MgY$_3$Sc$_3$Se$_8$ (R$\bar{3}$m), neutral vacant Se site (Va$_\text{Se}$) (6-fold site), 30-atom cell by HSEsol -> density of states within about 0.4 eV of the Fermi level 0.272 states/eV per atom
LaNiGe$_3$(100) surface (I4mm), 4.4 Å film by PBEsol -> density of states within about 0.2 eV of the Fermi level 0.549 states/eV per atom